Computed values

Within HSE06 hybrid DFT, trigonal Ba$_{4}$Ir$_{2}$O$_{9}$ (No. 164) is found to have a largest unsigned sphere-projected magnetic moment among iridium sites of 0.87 Bohr magnetons and a largest unsigned sphere-projected magnetic moment among oxygen sites of 0.18 Bohr magnetons.